zincblende SiC, cadmium incorporated on the silicon sublattice, q = -2, defect density 1×10²⁰ cm⁻³, RTA at 300 K, without phonon-carrier scattering / HSE06 (partly with r2SCAN force constants) + T-matrix and Boltzmann transport (remark: the same calculation in r2SCAN missed its lab check on dopants that give free carriers; the defect's scattering is probably a little low; may not be converged in the phonon mesh; from a small supercell, whose images affect the defect strongly) / frequency up to which the spectral thermal conductivity integrates to 50% of κ_lat: 2.8 THz / phonon MFP Λ at κ_cum/κL = 50%: 430 nm